Crystal, Space group, System, Method, Remark, Result
CaGeO3 perovskite, Pnma, "O vacancy, site 8d at 0.21 0.54 0.71", HSE, further charges may be stable, (0/2+) charge transition level above the VBM 3.14 eV; (0/2+) charge transition level below the CBM 0.74 eV
scheelite-type LuVO4, "I4_1/a, #88", interstitial vanadium, HSE, -, (4+/5+) charge transition level above the VBM 1.01 eV; (4+/5+) charge transition level below the CBM 3.16 eV; (3+/4+) charge transition level above the VBM 1.14 eV; (3+/4+) charge transition level below the CBM 3.03 eV; (2+/3+) charge transition level above the VBM 1.93 eV; (2+/3+) charge transition level below the CBM 2.24 eV